Computed values

ωB97M-V//ωB97X-D3(BJ) predicts that the gas-phase dissociation MoMe6 → MoMe5 + CH3 (remark: not checked against measurements) has an energy required to break the bond at T = 0 K of 0.91 eV.